Simulation summary

triclinic Ca4PrTb3Al4Te16 (P-1) | derived from HSE06, and from the study of doping limits (r2SCAN+rVV10, against HSE06's band edges) | energy difference between the n-type and p-type doping limits 0.52 eV
BiBO3 (R-3c), (10-14) surface | DFT (r2SCAN) | E_surf 0.17 J m⁻²
Ta3C2 (Fddd) | DFT (r2SCAN) | volume 12.8 A^3/atom
tetragonal La2MgNi2 (P4/mbm), H in an interstitial position | DFT (r2SCAN) | H–host binding energy for a single guest atom 0.70 eV | ΔV_rel(H_i) -1.5 Å³ | ΔM_tot of the cell on adding one H atom 0.00 Bohr magnetons
trigonal PdSn4 (P3121), (10-10) face | DFT (r2SCAN) | E_surf 0.53 J m⁻²
Pd3Te2 (R32) | DFT (PBEsol) | bulk modulus 96 GPa
orthorhombic La5Sc (Cmcm) | DFT (LDA) | magnetic moment per atom 0.00 Bohr magnetons per atom
orthorhombic perovskite calcium hafnium oxide | HSEsol | volume 12.4 A^3/atom
CuMo3Te4 (P-1) | r2SCAN+rVV10 | magnetic moment per atom 0.00 Bohr magnetons per atom
orthorhombic LiZr3NiPt2AlSn2 (Imm2) | DFT (PBEsol) | E_f -0.87 eV per atom
monoclinic LaGaTe2 (P21/m) | an optimally tuned hybrid with spin-orbit coupling | computed energy band gap 1.44 eV
trigonal Lu3MgAs3Te (P-3m1) | hybrid DFT (HSE06) | computed energy band gap 0.00 eV
cubic PaRu3 (Pm-3m) | DFT (r2SCAN) | volume 16.2 A^3/atom
triclinic Na5Mg4Au5Sc2Sn4O20 (P-1) | DFT (r2SCAN) | volume 12.4 A^3/atom
monoclinic lutetium tritelluride (LuTe3) (P21/c), (001) face | r2SCAN+rVV10 | E_surf 0.14 J m⁻²
tetragonal Sr2Ru3O12 (I41/a) | DFT (r2SCAN) (remark: the magnetic order is undecided) | largest atomic magnetic moment 0.60 Bohr magnetons | volume magnetization μ0M 0.17 T | absolute DOS spin polarization at EF 100 % | ferromagnetic stabilization energy relative to the lowest competing magnetic order 1 meV per magnetic atom